Calculations on ordered RbIBr$_{0.5}$Cl$_{0.5}$ (space group Cm) (strained +1.12% in shear between [001] and [010]) with HSE06 yield a calculated minimum direct band gap of 3.014 eV.